Simulation summary

We ran DFT-HSE06 on hafnium at an interstitial site (Hf_i) in c-silicon (charge +1, spin 3/2, about Td symmetry, nucleus: Si with 4 Si at 2.34 to 2.36 Å, 4.54 Å from the atom with the most spin, mean of 12 alike) (remark: the isotropic part lacks core polarization) and found that its isotropic ²⁹Si hyperfine coupling a is -5.07 MHz and its axial ²⁹Si hyperfine coupling b (A∥ = a + 2b) is -0.09 MHz.